DFT results

TiCoPtAl [No. 47] ((001) plane strained biaxially by -2.4%, remaining dimensions unchanged) was studied in DFT (PBE), where its mean NN distance equals 2.564 angstrom, its minimum distance from Ti to its nearest neighbors equals 2.564 angstrom and its distance from titanium to the furthest atom in its first coordination sphere equals 2.863 angstrom.
ZrTi3O8 [No. 21] ((100) plane strained biaxially by +2.4%, remaining dimensions unchanged) was studied in PET-OMat-S (machine-learned potential), where its strain energy Es equals 15.99 meV atom⁻¹ and its average in-plane normal stress (+ tensile, − compressive) equals 8.194 GPa.
Experiment gives ZnO (P63mc) a Young's modulus of 123 GPa (298 K, isotropic average from single-crystal elastic constants). Experiment gives ZnO (zincite, P63mc) a shear modulus of 44.2 GPa (polycrystal, 298 K, 99% dense, ultrasonic interferometry). zinc oxide [No. 216] was studied in MACE-MPA-0+D3(BJ) (machine-learned potential), where its Voigt–Reuss–Hill shear modulus equals 39.72 GPa, its Young's modulus (Voigt–Reuss–Hill average) equals 108.7 GPa, its elastic stiffness c11 equals 163.4 GPa, its elastic stiffness c12 equals 125.5 GPa and its elastic stiffness c44 equals 64.92 GPa.
Within DFT (LDA), cobalt(II) chloride [No. 164] is found to have a lowest Γ-point phonon frequency excluding acoustic modes (imaginary reported as negative) of 172.5 1/cm.
Within DFT (PBE), ScNbSn4 [No. 22] (+1% equibiaxial strain in (010)) is found to have a cell volume per atom of 22.7 Å3/atom.
In the lab, SrS (Fm-3m) shows a band gap of 4.1 eV (298 K). rock-salt SrS [Fm-3m] was studied in DFT (PBEsol), where its computed bandgap equals 2.28 eV.
lanthanum niobate [No. 115] was studied in DFT (r2SCAN), where its ΔHf equals -3.12 eV atom⁻¹.
NaZnP [P63mc] was studied in HSEsol, where its computed bandgap equals 1.33 eV.
Within DFT (PBEsol), Ni3Ag2Cu3Al4 [No. 156] is found to have a computed bandgap of 0.00 eV.
Within DFT (PBE), PdNiIn3 [No. 156] (uniaxial strain ε = +1.5% along [11-20]) is found to have a cell volume per atom of 19.8 Å3/atom.
CdSnSb2 [P3m1] was studied in SevenNet-0 (machine-learned potential), where its cell volume per atom equals 36.7 Å3/atom.
Cd3Mg3SSe5 [No. 156] was studied in DFT (PBE), where its lowest Γ-point phonon frequency excluding acoustic modes (imaginary reported as negative) equals 25.00 1/cm.